DFT results

hexagonal CO2 (carbon dioxide) (No. 182); DFT-PBEsol; minimum optical phonon frequency ω_min at the Γ point (imaginary modes negative): -289.3 1/cm; average high-frequency dielectric constant: 3.074; zero-frequency electronic refractive index (directional average): 1.753; birefringence Δn (n_e − n_o): 0.062 [measured: CO2 (cubic): refractive index 1.4 (at 589 nm, solid CO2)]
tetragonal FeNi5Al2 (No. 139); EAM (force field); minimum optical phonon frequency ω_min at the Γ point (imaginary modes negative): 74.44 1/cm
Rb2Li2ZrTe4 (C222); DFT-PBEsol; minimum optical phonon frequency ω_min at the Γ point (imaginary modes negative): 30.56 1/cm
tetragonal Ti2CoZn (No. 123); PET-OMat-S (machine-learned potential); minimum optical phonon frequency ω_min at the Γ point (imaginary modes negative): 116.9 1/cm